formula  system  theory  remark  reaction energy from total electronic energies [eV]  free energy of reaction, ΔG_r, at 200 °C and a partial pressure of 1 bar for each gas [eV]  free energy of reaction, ΔG_r, at 300 °C and a partial pressure of 1 bar for each gas [eV]  free energy of reaction, ΔG_r, at 400 °C and a partial pressure of 1 bar for each gas [eV]
reaction Ru(cymene)(chd)(g) + 8 N2H4(g) → Ru(s) + 16 HCN(g) + 19 H2(g)  chd: 1,3-cyclohexadiene, cymene: p-cymene  optB88-vdW//rev-vdW-DF2  this method missed its lab check, putting depositions too far uphill  18.65  -4.16  -7.82  -11.54